PBE run on Co-Pt-Pd-Ni compound CoPtPdNi (Pm), +1% biaxial strain in the (001) plane finished: D(E) averaged from about 0.2 eV below to about 0.2 eV above EF = 1.240 states/eV per atom, spin polarisation near the Fermi level = -65.57 %, maximum site-projected spin moment = 1.963 Bohr magnetons
PBE+D3(BJ) run on HfVSe₄ (hafnium vanadium selenide) (P3̄m1) finished: D(E) averaged from about 0.2 eV below to about 0.2 eV above EF = 0.361 states/eV per atom, spin polarisation near the Fermi level = 61.77 %, maximum site-projected spin moment = 1.225 Bohr magnetons
LDA run on rock-salt TiN (Fm-3m) finished: D(E) averaged from about 0.2 eV below to about 0.2 eV above EF = 0.394 states/eV per atom, average vF = 7.432 10⁵ m/s, G_VRH = 215.9 GPa, aggregate Young's modulus Y (VRH) = 529.0 GPa, C11 = 698.3 GPa, C12 = 132.4 GPa; vs lab value: shear modulus = 173 GPa (Brillouin scattering), Young's modulus = 340 GPa, C11 = 631 GPa (cubic), C12 = 165 GPa (cubic)
WC run on TaMoSe3Te, sheet, +1% biaxial strain in its plane finished: D(E) averaged from about 0.2 eV below to about 0.2 eV above EF = 0.540 states/eV per atom
LDA run on Pt2Ir2SiGe3 (Pm) finished: D(E) averaged from about 0.2 eV below to about 0.2 eV above EF = 0.154 states/eV per atom
PBE run on Cr3Si-type Mo₃Os, -1.2% biaxial strain in the (001) plane finished: D(E) averaged from about 0.2 eV below to about 0.2 eV above EF = 0.987 states/eV per atom
PBE run on ZnSnCd₂O₄ (zinc tin cadmium oxide) (I4mm), on the lattice of ZnSnGe2O4 finished: D(E) averaged from about 0.2 eV below to about 0.2 eV above EF = 0.194 states/eV per atom
LDA run on LiLaCdSb2 (Pmmm), at 5 GPa finished: D(E) averaged from about 0.2 eV below to about 0.2 eV above EF = 0.371 states/eV per atom